DFT results

formula, symmetry, system, theory, remark, result
Rb4HfSe4, "I-42m, tetragonal", +1.5% isotropic strain within the (001) plane, r²SCAN, -, theoretical electronic band gap 2.51 eV
YGaGe, P63/mmc, -, WC, -, theoretical electronic band gap 0.00 eV
InMnRh2, "P4/mmm, tetragonal", -, GGA-PBEsol, -, magnetization M 1.07 μ_B/atom
RhCu2Al3, "P-3m1, trigonal", -, r²SCAN, -, formation energy per atom -0.57 eV atom⁻¹
HfCdMg2, "P4/mmm, tetragonal", -, HSE, -, minimum optical phonon frequency ω_min at the Γ point (imaginary modes negative) 106.7 cm^-1
SrCd2As2, "P-3m1, trigonal", "[0001] axis strained by +1.6%, remaining dimensions unchanged", TPSS, -, energy relative to the unstrained structure 1.555 meV/atom; axial stress under uniaxial loading (tensile positive) 1.209 GPa
TiPt2CoGe2, P-6m2, at 9 GPa, GGA-PBEsol, -, DOS within ~0.2 eV of E_F 0.918 states/eV per atom; spin polarization near the Fermi level -3.17 %; largest on-site spin moment 0.333 μ_B
V6MoFe, "P4/mmm, tetragonal", -, PET-OMat-S (machine-learned potential), without LO-TO splitting, maximum zone-center phonon frequency (no LO-TO splitting) 301 cm^-1